Simulation summary

With HSE, we obtain for a Ga dangling bond (backed by three As) with added OH near the interface of Al2O3 on In0.5Ga0.5As(110) (0.8 Å into the In0.5Ga0.5As from interface 2, the lower (110) face of In0.5Ga0.5As against Al2O3) (remark: one site in one model; the passivant also bonds to other atoms) a net spin polarization N↑ − N↓ in charge state 0 of 0.00 Bohr magnetons. With HSE, we obtain for Hf on W's site beside an adatom of H in free-standing monolayer 2H-WS2 (remark: the same atoms are lower as another defect; the spin is unsure; such sites, shapes and spins missed their lab check) a spin magnetic moment per supercell, charge state +1 of 2 Bohr magnetons. With HSE, we obtain for a near-interface O vacancy in SiO2/4H-SiC(1-100) (z = 5.5 Å into a-SiO2 (z = 0 at interface 2), bonding neighbors: 2 Si) (remark: one site in one model) a net spin polarization N↑ − N↓ in charge state 0 of 0.00 Bohr magnetons and a minimum Si–Si distance across the vacancy (q = 0) of 2.48 angstrom. Calculations on a near-interface Si DB (three O back bonds) in nitrided SiO2 on Si(001) (d_int = 5.9 Å (in a-SiO2, from interface #1)) with HSE (remark: one site in one model) yield a net spin polarization N↑ − N↓ in charge state 0 of 1 Bohr magnetons, a d(Si–O), shortest bond of the Si atom, q = 0 of 1.635 angstrom, an IAO charge of the Si atom, charge state 0 of 1.37 e and a max. Hirshfeld spin per atom (Si, q = 0) of 0.62 Bohr magnetons.